{"compound": "[AsO2(HO2)2]⁻ anion in water", "system": "distorted tetrahedral, singlet, ligand bound by 2 O, protonated at O ×2; ligand, in any protonation state: peroxide", "method": "ωB97M-V/SMD//B3LYP-D4 with no outer waters", "intrinsic atomic orbital charge on As [e]": 2.09, "mean intrinsic atomic orbital charge per HO2 ligand [e]": -0.49, "mean intrinsic atomic orbital charge per oxo ligand [e]": -1.06, "intrinsic atomic orbital charge on the most positive H [e]": 0.425}